Within PBEsol, NiS₄Ti₂ in C2/m (at p = 2 GPa) is found to have a unit-cell parameter a of 12.41 Å, a unit-cell parameter b of 3.324 Å, a cell length c of 5.726 Å, a ρ_calc of 4.468 g/cc, a mean nearest-neighbour distance of 2.328 Å and an average nearest-neighbor distance at the 6-coordinate Ni site of 2.314 Å.

β-BBO (B₂BaO₄) (-1% uniaxial strain parallel to [0001]) was studied in r2SCAN, where its static ε_r equals 7.5. Measurements on unstrained B2BaO4 (β, R3c) find a static permittivity of 8.1 (along c, constant stress).

Pd10InHgSe2 in I4/mmm was studied in r2SCAN, where its electronic density of states near the Fermi level (within about 0.4 eV) equals 0.340 states/eV per atom.

Within PBEsol+SOC, HfSe₈Sn₃ in P3̄m1 (lattice fixed to that of VSn₃Se₈) is found to have a calculated bandgap energy of 0.00 eV.

Within PBEsol+DMFT, Co₃Cu₂Ni₂ in R3m (at p = 9 GPa) is found to have a calculated bandgap energy of 0.00 eV.

CdK₂ in P6/mmm (lattice fixed to that of K₂Ag) was studied in LDA (remark: doubtful), where its electronic density of states near the Fermi level (within about 0.2 eV) equals 0.714 states/eV per atom and its mean magnitude of the group velocity on the Fermi surface equals 5.052 10⁵ m/s.

LaMnP₂Ru in C2 was studied in SevenNet-l3i5 (machine-learned potential), where its polycrystalline shear wave velocity equals 2.220 km s⁻¹ and its θ_D^el equals 287.1 K.

C₄Ge₂Si₃Sn₃ in Cm (+0.8% equibiaxial strain in (001)) was studied in r2SCAN, where its unit-cell parameter a equals 6.238 Å, its unit-cell parameter b equals 10.79 Å, its cell length c equals 6.298 Å, its ρ_calc equals 5.245 g/cc, its mean nearest-neighbour distance equals 2.064 Å and its minimum first-shell distance around C equals 1.836 Å.